RPBE//rev-vdW-DF2 predicts that CHCCHCO on the mixed aluminum/ruthenium-terminated RuAl (110) surface (remark: the same calculation in rev-vdW-DF2 missed its lab check on binding energies) has an adsorption Gibbs free energy ΔG<sub>ads</sub>(T, p) at T = 200 °C and p = 10 Pa, harmonic approximation of -1.36 eV, an adsorption Gibbs free energy ΔG<sub>ads</sub>(T, p) at T = 300 °C and p = 10 Pa, harmonic approximation of -1.03 eV and an adsorption Gibbs free energy ΔG<sub>ads</sub>(T, p) at T = 400 °C and p = 10 Pa, harmonic approximation of -0.72 eV.